We ran HSE06-D3(BJ)//r²SCAN+rVV10 on the reaction O-H* + Mn(iPr-amd)2 → O-Mn(iPr-amd)* + HiPr-amd (first ligand exchange; iPr-amd = N,N'-diisopropylacetamidinato) on alpha-cristobalite SiO$_{2}$ (101) surface, single silanol coverage 4.9 /nm² (surface cell area 1.63 nm²) (remark: not checked against measurements) and found that its ΔE$_{ads}$ before reaction (negative if bound) is -1.35 eV. When the etch step (*Ge)2(*GeH)Ge(OH) + HF(g) → (*Ge)(*GeH)GeF(OH) + *GeH (HF breaking the Ge-Ge back bond) on hydrogen-passivated Ge(100)-2×1 surface with one hydrogen atom on each dimer atom (1.28 nm² supercell) is calculated with r²SCAN+rVV10 (remark: not checked against measurements), the energy of adsorption before reaction (negative = favourable) is -0.68 eV and the relative energy of the product (separated reactants = 0) is 0.02 eV.